With PW6B95-D3(BJ)//ωB97X-D3(BJ), we obtain for the product complex of the gas-phase ligand exchange Ti(N(CH3)2)2Cl2 + Al(CH3)3 → Ti(N(CH3)2)2(CH3)Cl + Al(CH3)2Cl (singlet) (remark: not checked against measurements) an enthalpy at 298 K relative to the separated reactants of -100.1 kJ/mol. Calculations on monoclinic (P21/c) ZrO2 with Sc on 6.25% of the cation sites and V on 6.25% of the cation sites (stress-free, one quasi-random Zr28Sc2V2O64 cell) with r2SCAN+rVV10 (remark: not checked against measurements) yield an energy relative to the polar Pca21 phase of -27.9 meV per formula unit. With r2SCAN+rVV10, we obtain for the band of the antisymmetric N-H stretch of NH2 bonded to Hf (the higher in wavenumber of 2 such; one mode per cell) at the reacting site after the step N-HfCl2(NH2)* + NH3 → N-HfCl(NH2)2* + HCl (earlier: HfCl4 binds at N-H and loses Cl as HCl, then NH3 replaces the grafted group's Cl with NH2, releasing HCl) on (0001) surface of β-Si3N4 bearing 6.0 NH2 and 6.0 NH per square nanometer (in-plane cell area of 1.5 nm²) (remark: not checked against measurements; the product may have lower forms) an infrared intensity (per cell, field normal to the surface) of 0.7 km/mol. Calculations on the removal of one surface atom as WF(g) on tungsten (100) surface, bare before adsorption, with 1.3 × 10¹⁴ F atoms/cm² adsorbed (surface area of 0.80 nm² per cell) with r2SCAN+rVV10 (remark: not checked against measurements; an upper bound; r2SCAN+rVV10's magnetism here may be an artefact) yield a removal energy (at the easiest site found, with any ligands taken from the surface) of 8.97 eV. Calculations on the surface dissociation step HCHO* + * → CH2* + O* on Al/Ru-terminated RuAl(110) with rev-vdW-DF2 (remark: not checked against measurements) yield a reaction energy (each species adsorbed separately) of -0.74 eV. With transition-state theory with Eckart tunneling on r2SCAN-D4//ωB97X-D3(BJ), we obtain for the gas-phase ligand exchange Al(CH3CH(CH3)O)(CH3)2 + GeH4 → AlH(CH3)2 + GeH3OCH(CH3)2 (remark: not checked against measurements; in ωB97M-V at 300 °C it's limited by the products' separation, so only an upper bound) a log10 of the rate constant in cm³ molecule⁻¹ s⁻¹ (100 °C, high-pressure limit) of -25.9, a log10 of the rate constant in cm³ molecule⁻¹ s⁻¹ (200 °C, high-pressure limit) of -22.1, a log10 of the rate constant in cm³ molecule⁻¹ s⁻¹ (300 °C, high-pressure limit) of -19.6 and a log10 of the rate constant in cm³ molecule⁻¹ s⁻¹ (400 °C, high-pressure limit) of -18.1. With r2SCAN, we obtain for a defect pair of beryllium on the gallium site and a gallium antisite on the arsenic site in cubic GaAs (charge -1, C3v symmetry, local vibrational mode: the 2nd highest of 2) (remark: may lie within the host's longitudinal optical band) a share of the mode's kinetic energy (on the defect's Be) of 0.84, a share of the mode's kinetic energy (on an As 2.21 Å from the defect's Be, the highest in share of 3 such) of 0.02, a share of the mode's kinetic energy (on an As 2.21 Å from the defect's Be, the 2nd highest in share of 3 such) of 0.02, a share of the mode's kinetic energy (on an As 2.21 Å from the defect's Be, the 3rd highest in share of 3 such) of 0.02 and an angle of the motion from a ⟨111⟩ direction (for the defect's Be) of 0 degrees. Calculations on Nb_3 on clean GaN(10-10) (lowest-energy non-flat-lying structure) with r2SCAN+rVV10 yield a shortest Nb-Nb distance within the cluster of 2.40 Å, a shortest distance to a surface N atom of 1.91 Å, a net Bader charge on the cluster of 2.12 e, a net Hirshfeld spin moment on the cluster of 0.7 μB and an adhesion energy against the free cluster frozen in this shape (positive if bound) of 7.49 eV. Calculations on a free-standing 3.03 nm thick (0001) film of TaN (P-6m2) (21 atomic layers, both faces Ta-terminated, 300 K, current along [11-20]) with PBEsol on rescaled r2SCAN geometries (remark: not checked against measurements; functionals differ widely on its moments) yield a ballistic conductance per width (Fermi level shifted by -0.2 eV) of 11.8 G₀/nm, a ballistic conductance per width (Fermi level shifted by -0.1 eV) of 11.1 G₀/nm, a ballistic conductance per width (Fermi level shifted by +0.1 eV) of 8.13 G₀/nm and a ballistic conductance per width (Fermi level shifted by +0.2 eV) of 7.08 G₀/nm. Calculations on SiH2(NEt2)2 adsorbed on bare Ta(110) (coverage 0.81 per nm², reacted: split into SiC8H21N2 (on Ta) and H (on Ta), 1 Si-H bond opened) with r2SCAN+rVV10 (remark: this method missed its lab check; other products may be lower) yield a reactive adsorption energy from the gas (negative if exothermic) of -4.12 eV. With rev-vdW-DF2, we obtain for 6-layer WS2 stacked AbA CaC AbA CaC AbA BcB from the bottom up (site order: bottom to top, uppercase = anion) (remark: not checked against measurements) a spacing between the facing atomic planes of layers 1 and 2 (from the bottom) of 3.052 Å, a spacing between the facing atomic planes of layers 2 and 3 (from the bottom) of 3.051 Å, a spacing between the facing atomic planes of layers 3 and 4 (from the bottom) of 3.051 Å, a spacing between the facing atomic planes of layers 4 and 5 (from the bottom) of 3.051 Å and a spacing between the facing atomic planes of layers 5 and 6 (from the bottom) of 3.051 Å. Calculations on polar orthorhombic (Pca21) HfO2 with Gd on 6.25% of the cation sites and compensating vacancies on 1.56% of the O sites (in-plane cell vectors of the polar phase's (001) plane scaled by +2% biaxial strain, own orientation of lowest energy, one special quasi-random Hf30Gd2O63 cell) with r2SCAN+rVV10 (remark: not checked against measurements) yield a shortest edge of the pseudocubic cell of 4.981 Å, a middle edge of the pseudocubic cell of 5.137 Å and a longest edge of the pseudocubic cell of 5.356 Å. Calculations on the reaction H(g) → H(surface) on rhodium (100) surface, bare before adsorption, with 20.9 × 10¹⁴ H atoms/cm² adsorbed (surface area of 1.15 nm² per cell) with RPBE//r2SCAN+rVV10 (remark: r2SCAN+rVV10 missed its lab check; r2SCAN+rVV10's magnetism here may be an artefact) yield a mean reaction energy (from zero up to this coverage) of -2.55 eV. With r2SCAN+rVV10, we obtain for a shorted capacitor of tetragonal (P4mm) PbZr0.5Ti0.5O3 (001) between Pt(001) electrodes (16 cation planes thick, ending in (Zr,Ti)O2 below and PbO above, ordered alloy, fcc Pt strained to fit the film, abrupt single-domain model, polarized away from the top interface, planes counted from the interface that the polarization points away from) (remark: not checked against measurements) a mean cation Bader charge in cation plane 1 of 1.39 e, a mean cation Bader charge in cation plane 2 of 2.45 e, a mean cation Bader charge in cation plane 3 of 1.40 e, a mean cation Bader charge in cation plane 4 of 2.46 e, a mean cation Bader charge in cation plane 5 of 1.40 e and a mean cation Bader charge in cation plane 6 of 2.46 e. Calculations on a surface Zr atom (bonded to 5 O, and to F of the adsorbate; 1.0 Å below the adsorbate-free surface's top heavy atom) beside the adsorbed product of the step WF5* → WF4* + F* (earlier: WF6 dissociates at its bond to F) on bare, unpassivated (-111) surface of the monoclinic polymorph of ZrO2 (areal coverage of 0.75 per square nanometer) with HSE06 ΔSCF on r2SCAN+rVV10 geometries (remark: its lab check passed, but had no case like this; its calibration, in a metal, may not carry over; the product may have lower forms; less sure for a transition metal in a compound) yield a core-level Zr 3d5/2 binding energy (from the vacuum level of the adsorbate-free surface, calibrated to one measured line) of 187.28 eV. Calculations on the reaction Si-O + HCl → Si-Cl + H-O of one molecule with one Si-O bond in vitreous Hf2Si2O5N2 (one scissile bond (1.58 Å, chosen for a low TS), attacked Si center bound to 4 O, leaving-group O to 1 Si and 1 Hf at 139° to the scissile bond) with PBE0-D3(BJ) on r2SCAN+rVV10 geometries (remark: a learned potential made the glass; the molecule splits at another bond first; the attacked bond doesn't fully break) yield a calculated gap of the cell at Γ (in the product) of 4.99 eV. With r2SCAN+rVV10, we obtain for the band of the bend of CH bonded to two C and Ru (mixed with the C-C stretch of CH bonded to two C and Ru; the 2nd highest in wavenumber of 5 such; 2 modes per cell) at the reacting site after the step O-H* + Ru(EtCp)2 → O-Ru(EtCp)* + EtCpH on hydroxyl-terminated α-Al2O3(0001) (15.3 μ-OH/nm²) (in-plane cell area of 1.4 nm²) (remark: such values missed their lab check in r2SCAN+rVV10; the product may have lower forms) a harmonic wavenumber of the band's lowest mode of 1205 cm-1 and a harmonic wavenumber of the band's highest mode of 1234 cm-1. Calculations on an ordered monolayer of the carboxylic acid C9H18O2 (R-COOH → RCOO* + ½ H2, R = octyl) on bare β-Mo2N(001) (coverage 5.54 molecules nm⁻², 1 per surface cell) with rev-vdW-DF2 (remark: not checked against measurements; r2SCAN+rVV10's magnetism here may be an artefact; the uncoated surface has a lower, rebuilt form) yield a reaction energy per molecule (from the uncoated surface and the gas, negative if favourable) of -3.01 eV and a reaction energy per area (from the uncoated surface and the gas, negative if favourable) of -16.7 eV/nm². With r2SCAN with semicore states, we obtain for an In atom (bonded to 6 O at 2.00 to 2.60 Å) in a-InGaO (In:Ga = 1:1) (non-defective cell, melt-quench realization 8) (remark: such values missed their lab check, which had only other elements; a learned potential made the glass) a quadrupole coupling C_Q of ¹¹⁵In of -438 MHz. With r2SCAN+rVV10, we obtain for the etch step (*Br)(*Sb)GaBr2 → the surface without it + GaBr3(g) (GaBr3 leaving; once the site has reacted with 3 Br2) on adsorbate-free GaSb(110) (surface area of 1.58 nm² per cell) (remark: other bonds change too) a zero-point correction to the reaction energy (to the separated products) of -0.02 eV. With DD-r2SCAN, we obtain for lanthanum on the hafnium site in HfZrO4 (Pc, #7) (total spin moment of 2 μB in the +1 charge state and 1 μB in the 0 charge state) (remark: the same atoms are lower as another defect; the host itself traps this carrier about as well) a transition level above valence band (+1/0) of 1.00 eV and a transition level below conduction band (+1/0) of 5.33 eV. Calculations on an O atom (bonded to 4 In; 2.98 Å from the defect) at an O vacancy holding one H (charge -1; as H on metal; the missing O was bonded to 2 In and 1 Zn; nearest metals In at 1.8 Å, In at 1.9 Å, Zn at 2.2 Å, Ga at 3.3 Å and Zn at 3.5 Å) in amorphous InGaZnO4 (cooled at 3 K/ps) with r2SCAN (remark: not checked against measurements; a learned potential made the glass; it may ionize in a larger cell; metals trap two of the electrons, and in HSE06 such forms are almost never as stable as charge +1; without the cell's charged background, about 0.2 eV higher per unit of positive charge; with the core hole its sign may differ) yield an initial-state O 1s binding-energy shift (relative to its element's mean in the defect-free film) of -0.37 eV and an initial-state O 1s binding-energy shift (relative to the same atom without the defect) of -0.40 eV. With r2SCAN, we obtain for a defect pair of sulfur on the oxygen site and tantalum on the hafnium site in monoclinic HfO2 (P2_1/c, #14) (lowest-energy structure taken separately for each charge) (remark: not checked against measurements) a relaxation volume (charge 0) of 2.3 Å³. Calculations on a bilayer of WSiGeN4 (N-Si-N-W-N-Ge-N from the bottom) sliding from AbBcBbA BcCaCcB to AbBcBbA CaAbAaC stacking (sites lettered from the bottom, anions in capitals) with optB86b-vdW (remark: not checked against measurements) yield a lattice constant (fixed at the lone layer's) of 2.957 Å, a change in the electrostatic potential step (vacuum above minus below) of -254.2 mV, a switchable 2D polarization (half the magnitude of the change in the vertical dipole per area) of 1.126 pC/m and a peak interlayer shear stress (out of AbBcBbA CaAbAaC stacking) of 605 MPa. Calculations on the ligand transfer F* + TiBr4 → Br* + TiFBr3, which hands Br to a top Ga atom (originally bonded to 3 F and 2 O) on fluorinated β-Ga2O3(010), with 11.6 F per nm² (1.37 nm² cell) with transition-state theory on rev-vdW-DF2//r2SCAN+rVV10 (remark: r2SCAN+rVV10 missed its lab check on barriers; a higher saddle may lie on the way; the surface is metastable, as it has a lower form) yield a log10 of the rate constant of crossing the barrier in s⁻¹ (from the adsorbed state, 150 °C) of 6.4, a log10 of the rate constant of crossing the barrier in s⁻¹ (from the adsorbed state, 250 °C) of 7.5 and a log10 of the rate constant of crossing the barrier in s⁻¹ (from the adsorbed state, 350 °C) of 8.3. Calculations on gaseous B(OEt) (name: ethoxoboron) with G0W0@ωB97X-D3(BJ)//ωB97X-D3(BJ) yield a binding energy of occupied level 1 (counted from the highest, with levels of like energy grouped) of 9.2 eV, a binding energy of occupied level 2 (counted from the highest, with levels of like energy grouped) of 13.0 eV, a binding energy of occupied level 3 (counted from the highest, with levels of like energy grouped) of 13.1 eV, a binding energy of occupied level 4 (counted from the highest, with levels of like energy grouped) of 14.7 eV, a binding energy of occupied level 5 (counted from the highest, with levels of like energy grouped) of 14.7 eV and a binding energy of occupied level 6 (counted from the highest, with levels of like energy grouped) of 16.4 eV. With r2SCAN, we obtain for an O atom (bonded to 1 In and 2 Ga; 1.70 Å from the defect) at interstitial H (charge +1; as a hydroxyl; nearest metals Ga at 2.4 Å, In at 2.6 Å, Ga at 2.7 Å, Ga at 2.9 Å and Ga at 3.0 Å) in a-InGaO (In:Ga = 1:5) (remark: not checked against measurements; a learned potential made the glass; without the cell's charged background, about 0.2 eV higher per unit of positive charge; with the core hole its sign may differ) an initial-state O 1s binding-energy shift (relative to its element's mean in the defect-free film) of -0.16 eV and an initial-state O 1s binding-energy shift (relative to the same atom without the defect) of 0.26 eV. With rev-vdW-DF2//r2SCAN+rVV10, we obtain for the etch step (*O)2SiF2 + HF(g) → (*O)SiF3 + *OH (HF breaking the Si-O back bond, with a neighbouring group of the surface as the proton's relay) on hydroxylated low-quartz SiO2(0001) with 9.7 geminal Si-OH per nm² (surface area of 1.44 nm² per cell) (remark: not checked against measurements) an adsorption energy before reaction (negative if bound) of -0.62 eV. Calculations on solute Sc atoms in Nb (Im-3m, #229) with RPBE on r2SCAN geometries (remark: the same calculation in r2SCAN missed its lab check on differences between solutes) yield an equilibrium activation energy of diffusion by vacancies, from its most stable site of 2.77 eV. Calculations on atomic O adsorbed as a layer on the Al- and Co-terminated (110) face of CoAl (4.4 at./nm² of O) with rev-vdW-DF2 (remark: this method missed its lab check on pure metals) yield a mean adsorption energy per O atom (O taken from gaseous H2O minus H2, negative if exothermic) of -1.06 eV. With r2SCAN+rVV10, we obtain for the reaction BH3(g) → BH2* + H* (dissociative adsorption; BH2 goes to the Ge atom and H to the Si atom) at neighbouring atoms of two dimers in one row (bare Si and bare Ge) on 2×1-reconstructed clean Si(001) (A = 2.36 nm² per surface cell) (remark: this method missed its lab check on barriers; a higher saddle may lie on the way; the saddle covers only a later part of the step; the saddle covers only part of the step) a reverse barrier of 0.38 eV. Calculations on the reaction ZnI* + Cl* + HI(g) → ZnI2* + HCl(g) at a top Zn atom (originally bonded to 4 Cl) on δ-ZnCl2 (100) slab (surface area of 1.82 nm² per cell) with rev-vdW-DF2//r2SCAN+rVV10 (remark: not checked against measurements) yield a reaction energy of the ligand's uptake of -0.17 eV.